Pb1 Re3 (P4mm, #99) was studied in r2SCAN meta-GGA, where its N(E) within ~0.4 eV of E_F equals 0.732 states/eV per atom.

W4Te7S (Pm) (+1.5% biaxial strain in the (001) plane) was studied in optB88-vdW, where its N(E) within ~0.4 eV of E_F equals 0.297 states/eV per atom.

Within r2SCAN meta-GGA, C1 Sn1 Ta1 Zr1 (P-3m1, #164) is found to have a N(E) within ~0.4 eV of E_F of 0.370 states/eV per atom.

Within MS1, Nb15 Ti1 (Pm-3m, #221) (under biaxial strain of +2.4% in the (110) plane) is found to have a N(E) within ~0.4 eV of E_F of 1.384 states/eV per atom.

Within HISS, Cu1 Ga2 Te4 (Aem2, #39) is found to have a N(E) within ~0.4 eV of E_F of 0.383 states/eV per atom.

Zr2WTiTe8 (C2/m) (-3% biaxial strain in the (100) plane) was studied in rev-vdW-DF2, where its N(E) within ~0.4 eV of E_F equals 0.580 states/eV per atom, its E_strain equals 15.37 meV atom⁻¹ and its half-trace of the in-plane stress tensor (compression negative) equals -2.949 GPa.

Within DFT-LDA, Ca2Ru3O8 (C2/m) is found to have a N(E) within ~0.4 eV of E_F of 0.653 states/eV per atom, a spin polarization around the Fermi energy of -9.23 % and a largest local spin magnetic moment μ_spin of 0.319 Bohr magnetons.

Within optPBE-vdW, F6 Pd1 Ru1 (P-3, #147) is found to have a N(E) within ~0.4 eV of E_F of 0.553 states/eV per atom, a spin polarization around the Fermi energy of -38.35 % and a largest local spin magnetic moment μ_spin of 0.958 Bohr magnetons.

Within PBEsol+SOC, NiPtAuZn (P4/mmm) (no spin) is found to have a N(E) within ~0.4 eV of E_F of 0.944 states/eV per atom.

Within vdW-DF-cx, Al6 Se1 Te7 (Pm, #6) (external pressure of 1 GPa) (remark: doubtful: the average over energy may be far from the value at the Fermi level itself, and can even change the other way) is found to have a N(E) within ~0.4 eV of E_F of 0.195 states/eV per atom.

As6 Ba3 Hf1 Zr2 (C2/m, #12) (fixed Ba3HfZr2P6 cell) was studied in DFT-LDA, where its N(E) within ~0.4 eV of E_F equals 0.231 states/eV per atom.

Within DFT (PBEsol), Cu3 Ni1 Ti12 (I4/mmm, #139) (uniaxial ε_[110] = +2%, ε_⊥ = 0) is found to have a N(E) within ~0.4 eV of E_F of 1.079 states/eV per atom, an E_strain of 3.480 meV atom⁻¹ and a uniaxial stress (tension positive) of 3.542 GPa.

Within DFT-LDA, vanadium pentasulfide (V2S5) (P21/m, #11) is found to have a N(E) within ~0.4 eV of E_F of 0.242 states/eV per atom.

Within rSCAN, Al2 As1 B1 N2 (P3m1, #156) (fixed Al2BN2P cell) is found to have a N(E) within ~0.4 eV of E_F of 0.138 states/eV per atom.

Al1 N2 Nb3 (P63/mmc, #194) (under biaxial strain of -3% in the (0001) plane) was studied in HSE06 hybrid DFT, where its N(E) within ~0.4 eV of E_F equals 0.467 states/eV per atom, its E_strain equals 9.853 meV atom⁻¹ and its half-trace of the in-plane stress tensor (compression negative) equals -0.617 GPa.

Within HSE06 hybrid DFT, In5 La4 O13 (Pbam, #55) is found to have a N(E) within ~0.4 eV of E_F of 0.080 states/eV per atom.